First-principles data

Compound  Space group  Case  Method  Remark  Change in work function (Φ − Φ_clean) [eV]
Cu  Fm-3m  solute Pb on the (100) surface, unreconstructed, with the step along [011], on the vicinal (9 -1 1) surface with terraces 11.4 Å wide, one Pb per 7.6 Å of step, with Pb in place of a step-edge Cu atom  GGA-PBEsol  converged only to about 0.04 eV  -0.09
ruthenium (Ru)  P6₃/mmc, no. 194  atomic H adsorbate on the (0001)-oriented surface, unreconstructed, with the A step (close-packed, with a square microfacet), on the vicinal (01-19) surface with terraces 10.5 Å wide on average, between A and B steps in turn, one H per 8.1 Å of step, with H at the step, in an fcc hollow, bonded to 1 Ru of the step's foot and 2 Ru of the terrace  GGA-PBEsol  converged only to about 0.04 eV  -0.05